DFT results

According to r2SCAN meta-GGA, CdZnAs4 in P21/c has a formation energy per atom of -0.19 eV/atom.
At the HSE06 hybrid DFT level, α-B2O3 in P3121 shows a calculated E_g (direct) of 8.72 eV.